According to DFT-HSE06, orthorhombic Cs2NiRh2S4 in Cmme, #67 ((001)-plane biaxial strain: -1.6%) has a calculated VBM–CBM gap of 0.7 eV.

At the GAM level, TiCo4Pt3 in I4/mmm (at 9 GPa) (remark: doubtful) shows a calculated VBM–CBM gap of 0.0 eV.

According to DFT-HSE06, hexagonal Au3Nb4 in P6/mmm, #191 has a calculated VBM–CBM gap of 0.0 eV.

According to r2SCANh, hexagonal CaO3Pd in P6_3mc, #186 has a calculated VBM–CBM gap of 2.9 eV.

At the DFT-HSE06 level, trigonal Hf2S4Te2Zr in P-3m1, #164 shows a calculated VBM–CBM gap of 0.0 eV.

At the B3PW91 level, rhombohedral In4SSeTe2 in R3m, #160 shows a calculated VBM–CBM gap of 1.2 eV.

According to GW (G0W0@PBEsol), cubic CoMn2Sn in F-43m, #216 has a calculated VBM–CBM gap of 0.0 eV.

At the DFT-HSE06 level, orthorhombic Ir3O8Si in Immm, #71 shows a calculated VBM–CBM gap of 0.0 eV.

At the DFT-HSE06 level, tetragonal MgMo2O8Pb in I-4, #82 shows a calculated VBM–CBM gap of 3.2 eV.

Experiment gives unstrained FeB (Pnma) a band gap of 0 eV (a metal, no gap). According to r2SCAN-L, FeB in Cmcm (+1% uniaxial strain along [010]) has a calculated VBM–CBM gap of 0.0 eV.

According to HSE12s, Hf2Sn3S4Se6 in P3m1 has a calculated VBM–CBM gap of 1.1 eV.

At the rMS-RPBEl level, trigonal GaY3Zn2 in P-3m1, #164 (ε_biax = +2.4% in the (0001) plane, all other strains zero) shows a calculated VBM–CBM gap of 0.0 eV.